{"formula": "oxygen interstitial close to the amorphous ZrO₂/amorphous Al₂O₃ interface", "case": "a-ZrO₂, 4.4 Å from interface 2, bonding 2 O + 1 Zr (charge +2) / 3 Zr (charge -2)", "xc": "DFT (r2SCAN)", "remark": "one site in one model; a metastable level in HSE06; the same calculation in HSE06 missed its lab check", "thermodynamic transition level ε(0/-1) relative to the valence band maximum of amorphous ZrO₂ [eV]": 1.10}
{"formula": "O vacancy in the vicinity of the a-SiO₂/a-ZrO₂ interface", "case": "0.3 Å deep in a-ZrO₂, measured from interface 1", "xc": "TASK", "remark": "one site in one model; a lower structure may be missing; the same calculation in HSE06 missed its lab check", "thermodynamic transition level ε(+2/0) relative to the valence band maximum of amorphous ZrO₂ [eV]": 3.03}